Computed values

When GaP grown in a hydrogen ambient (10^−1 bar, 950 °C, anion share 0.5) with Zn at a doping level of 10^19.3 cm⁻³ and given a post-growth anneal at 550 °C is calculated with HSE (33% exact exchange) defect energies in mass action, the log10 hole carrier concentration (cm-3) is 19.24.
We ran DFT (r2SCAN) on a (10-1) slab of Ra2Pd3Tl (Cm) and found that its surface energy is 0.42 J/m^2.
We ran r2SCAN+rVV10 on CePdBi (P63/mmc) and found that its total magnetic moment per atom is 0.34 μ_B/atom.
When the (112) surface of La2RuIr (I4/mmm) is calculated with r2SCAN+rVV10, the WF is 3.00 eV.
We ran DFT (r2SCAN) on Co2NiCu (R-3m) (remark: the magnetic order is undecided) and found that its highest magnetic moment on any atom is 1.97 Bohr magnetons, its Js is 0.00 T, its absolute value of the spin polarization at EF is 0.0 % and its energy by which FM order is favored over the best competing order is 0.0 meV per magnetic atom.
We ran the study of a defect (r2SCAN, against HSE06's band edges) on interstitial H in LiP (P21/c) and found that its defect formation energy at mid-gap under the most favorable growth conditions is 1.47 eV and its formation energy of interstitial H⁺ with the Fermi level at the valence band maximum is 0.73 eV.
We ran PBEsol on GaN: GaN with 2 C added and 1 N removed, structure 275893 and found that its energy difference ΔE with respect to the starting configuration is -0.49 eV.
We ran r2SCAN with independent particles and HSE06's gap, where absorption reaches 1 per μm on CrVO4-type indium(III) phosphate (gap: HSE06, wavelength: 589, thickness: 500) (remark: by direct transitions alone, 1.74 eV above the indirect gap) and found that its photon energy at which the absorption coefficient reaches 1 μm⁻¹ is 6.20 eV.
When PbHfF8 (C2/m) is calculated with r2SCAN+rVV10, the volume per atom is 13.5 Å³ per atom.
We ran the learned potential PET-MAD, at its own relaxed structure and not DFT's on Ti2Hg2O (P-3m1) and found that its MLIP-relaxed volume is 15.88 Å³ per atom, its E_f (MLIP energies, MLIP-relaxed geometries) is -1.108 eV per atom and its energy relative to competing phases from a machine-learning potential at its own optimized geometries is 85 meV/atom.
When a (10-12) slab of LaCuPb (P63/mmc) is calculated with r2SCAN+rVV10, the surface energy is 1.00 J/m^2.
When Na2AlH5 (C2/c) is calculated with DFT (r2SCAN), the energy relative to competing phases is 23 meV/atom.
When β-uranium disilicide (P6/mmm) is calculated with DFT (PBE), the total magnetic moment per atom is 0.00 μ_B/atom.
We ran DFT (PBEsol) on C-face 3C-SiC(111) terminated with 2/3 ML NC and 1/3 ML P under +3% strain (remark: counted from the hydrogen-terminated face) and found that its additional surface stress is -5.09 N/m.
When Ta-doped WS2 (10^20.7 cm⁻³) grown at 1100 °C with an anion share of 0.6 is calculated with HSE06 defect energies with mass action, the log10 hole carrier concentration (cm-3) is 20.70 and the supersaturation of the dopant is -0.0370 eV.
When a (211) slab of CsCl-type HfRh is calculated with r2SCAN+rVV10, the WF is 3.91 eV.
When oldhamite (calcium sulphide) is calculated with r2SCAN, from the elastic constants, the vL (polycrystal) is 6.78 km/s, the polycrystalline shear wave velocity vs is 4.09 km/s and the Debye characteristic temperature from elastic data is 470 K.
We ran r2SCAN, against HSE06's band edges on nitrogen substituting for oxygen (N_O) in Tl2U2O7 (Imma) and found that its donor CTL below the CB minimum is 2.02 eV, its acceptor level above the VBM is 1.37 eV and its deepest defect transition level, from the nearer of the VBM and CBM is 1.37 eV.
We ran r2SCAN+U on Ba2CaCrO6 (Fm-3m) and found that its volume per atom is 13.8 Å³ per atom.
We ran DFT (r2SCAN) on La3Co4Ge2Si2 (I4/mmm) and found that its ρ_calc is 6.80 g cm⁻³, its energy relative to competing phases is 59 meV/atom, its E_coh is 4.93 eV per atom and its DOS at EF is 0.53 per eV per atom.
We ran r2SCAN+rVV10 on BeGa2I4 (P21) and found that its total magnetic moment per atom is 0.00 μ_B/atom.
We ran r2SCAN+D4 on Cd3(OH)6·2H2O (P-1) and found that its formation energy is -1.12 eV per atom.
When Si: the Si(001) surface with 1 C and 2 O added, structure 8a34e6 is calculated with PBEsol, the energy difference ΔE with respect to the starting configuration is -0.07 eV.
We ran r2SCAN+rVV10 on a (10-11) slab of SrAgBi (P63/mmc) and found that its valence band maximum below the vacuum level is 2.92 eV.
We ran DFT (r2SCAN) on Ba(OH)2·H2O (Pmc21) and found that its volume per atom is 10.6 Å³ per atom.
In experiments on LiAlSi2O6 (C2/c), the formation enthalpy is -729.4 kcal/mol (α-spodumene). When alpha-LiAlSi2O6 is calculated with DFT (r2SCAN), the formation energy is -3.03 eV per atom.
When ThZrN2 (R-3m) is calculated with DFT (r2SCAN), the ρ_calc is 10.17 g cm⁻³, the energy relative to competing phases is 41 meV/atom, the E_coh is 7.08 eV per atom and the DOS at EF is 0.31 per eV per atom.
When Mg2PtAg (Fm-3m) is calculated with DFT (LDA), the formation energy is -0.58 eV per atom.
We ran DFT (PBE) on ZrNiCuAs2 (P3m1) and found that its ρ_calc is 7.15 g cm⁻³, its energy relative to competing phases is 54 meV/atom, its E_coh is 4.63 eV per atom and its DOS at EF is 0.53 per eV per atom.
We ran r2SCAN+rVV10 on Ca3Sn4Se7 (I4/mmm) and found that its computed bandgap is 0.13 eV.
We ran r2SCAN, from the elastic constants on MgTiN2 (R-3m) and found that its vL (polycrystal) is 10.22 km/s, its polycrystalline shear wave velocity vs is 6.32 km/s and its Debye characteristic temperature from elastic data is 966 K.
When LiClO2 (P42/ncm) is calculated with r2SCAN+rVV10, the formation energy is -0.85 eV per atom.